Simulation summary

Formula  Space group  Theory  Root-mean-square Fermi velocity [10⁵ m/s]  Plasma frequency along a [eV]  Plasma frequency along b [eV]  Plasma frequency along c [eV]
Tc3FeAl8  P4/mmm  r²SCAN  2.72  2.50  2.50  2.95
Ni2Si  P-62m  r²SCAN  4.69  3.57  3.57  4.80
ScHfCuAl3  R-3m  r²SCAN  3.71  3.54  3.54  3.40
L21 Co2MnSi  -  r²SCAN  6.01  4.86  4.86  4.86
TiMnAl  Imma  r²SCAN  3.34  4.24  2.99  4.04
Ta2PtAl3  P63/mmc  r²SCAN  4.46  2.51  2.51  3.90
Nb2FeAl3  R-3m  r²SCAN  4.03  3.52  3.52  3.43
Co2Al9  P21/c  r²SCAN  4.81  3.84  2.41  3.02
LaNiSi  P213  r²SCAN  1.95  2.15  2.15  2.15
LaNi2Ir3  Cm  r²SCAN  2.39  3.34  2.69  3.25
ThNi2Ir3  P6/mmm  r²SCAN  4.21  4.29  4.29  4.44
Re3MnIr4  Pmm2  r²SCAN  3.09  3.45  3.52  3.11